Calculated properties

At the MACE-MPA-0 (machine-learned potential) level, Nb2GaScO8 in P2 ((1+1) SL) shows a Debye temperature from elastic wave velocities of 502.5 K.